Calculated properties

We ran DFT-r2SCAN on TaPd₁₂Sn₃ [P4/mmm] and found that its interband ε_2 at 0.5 eV is 43, its interband ε_2 at 0.75 eV is 32, its interband ε_2 at 1 eV is 39, its interband ε_2 at 1.25 eV is 55, its interband ε_2 at 1.5 eV is 46 and its interband ε_2 at 2 eV is 36. When CaNiIn₄ [Pmma] is calculated with DFT-r2SCAN, the unscreened Drude plasma frequency ħω_p is 4.07 eV, the minimum principal-axis bare plasma energy ħω_p,min is 3.33 eV, the lowest plasmon excitation energy is 11.99 eV, the Q_LSP (−ε′/ε″) at 633 nm is 0.51, the solar absorptivity of the opaque material is 34 % and the luminous transmittance T_lum for a 10 nm thin film is 17 %. When TmP₅O₁₄ [C2/c] is calculated with r²SCAN shifted to the HSE06 gap, the refractive index in the long-wavelength limit is 1.60, the high-frequency dielectric constant ε_∞ is 2.56, the 589 nm refractive index is 1.61, the static electronic birefringence is 0.028, the birefringence at 589 nm is 0.029 and the V-number is 82. We ran DFT-r2SCAN on Sc₃MnRh₄ [R3̄m] and found that its zz component of the Mn electric-field-gradient tensor in its principal axis system is -0.26 ×10²¹ V/m², its Mn quadrupolar asymmetry parameter η_Q is 0.00, its magnitude of the Mn quadrupole coupling constant is 2.10 MHz and its highest zero-field quadrupole resonance frequency of the Mn nuclei is 0.629 MHz. When Nb₂Ru₂SbAs [Pm] is calculated with DFT-r2SCAN, the NN Nb–Ru separation is 2.53 Å, the NN Ru–As separation is 2.57 Å and the NN Ru–Sb separation is 2.63 Å. When NH4Sb(PO4)F·H2O [P-1] is calculated with r²SCAN+rVV10, the zz component of the N electric-field-gradient tensor in its principal axis system is 0.40 ×10²¹ V/m², the N quadrupolar asymmetry parameter η_Q is 0.73, the magnitude of the N quadrupole coupling constant is 0.197 MHz, the highest zero-field quadrupole resonance frequency of the N nuclei is 0.183 MHz, the zz component of the Sb electric-field-gradient tensor in its principal axis system is -29.0 ×10²¹ V/m² and the Sb quadrupolar asymmetry parameter η_Q is 0.00. We ran r²SCAN+rVV10 on K₃LiU₃S₈ [R3̄m] and found that its cell volume per atom is 27 Å³ per atom. We ran DFT-r2SCAN on Zr₂Co [Pnma] and found that its interband ε_2 at 0.5 eV is 55, its interband ε_2 at 0.75 eV is 39, its interband ε_2 at 1 eV is 27, its interband ε_2 at 1.25 eV is 30, its interband ε_2 at 1.5 eV is 29 and its interband ε_2 at 2 eV is 23. When NiNpF6 [Fm-3m] is calculated with r²SCAN+U, the cell volume per atom is 18 Å³ per atom. We ran r²SCAN+rVV10 on (AsCl4)(AsF6) [P4/n] and found that its Pugh's ratio B/G is 2.02, its longitudinal sound velocity is 3.00 km s⁻¹, its shear-wave speed c_s is 1.63 km s⁻¹, its v_m is 1.82 km s⁻¹, its Debye temperature T_D is 205 K and its minimum lattice thermal conductivity is 0.50 W/m·K. We ran r²SCAN+rVV10 on Na₂TbInCl₆ [R3] and found that its electron band mass is 3.50 mₑ. When Pu₂Br₃F₂ [C2/m] is calculated with r²SCAN+rVV10, the cell volume per atom is 25 Å³ per atom. When HfNb₂AlC₂ [P6₃/mmc] is calculated with DFT-r2SCAN, the E_f is -0.8 eV atom⁻¹. We ran r²SCAN+U on SrLaFeRuO₆ [Pc] and found that its elastic stiffness C11 is 272 GPa, its elastic stiffness C12 is 141 GPa, its elastic stiffness C13 is 141 GPa, its elastic stiffness C22 is 250 GPa, its elastic stiffness C23 is 114 GPa and its elastic stiffness C33 is 291 GPa. When BiGaSe [P3m1] is calculated with DFT-HSE06, the calculated energy band gap is 0.0 eV. We ran DFT-r2SCAN on YPdZnGa₂ [I4̄m2] and found that its N(E_F) is 0.51 per eV per atom.